DFT results

1. interstitial H near the interface of Al2O3 on 4H-SiC(0001), 2.4 Å into the amorphous Al2O3 from interface 2, the C face, (000-1), of 4H-SiC against Al2O3, bonded to 1 O at charge +1, bonded to 2 Al at charge -1: HSE06 (remark: one site in one model; shallow levels aren't counted; its depth differs with its charge) most stable defect charge state at the valence-band edge of 4H-SiC 1 e, thermodynamically stable charge state with the Fermi level at the 4H-SiC CBM -1 e
2. Si on C's site near the interface of SiO2 on the polar faces of 4H-SiC (model 3), 6.4 Å into the 4H-SiC from interface 1, the Si face, (0001), of 4H-SiC against SiO2, at a site bonded to 4 Si: HSE06 (remark: one site in one model; shallow levels aren't counted) most stable defect charge state at the valence-band edge of 4H-SiC 1 e, thermodynamically stable charge state with the Fermi level at the 4H-SiC CBM 0.00 e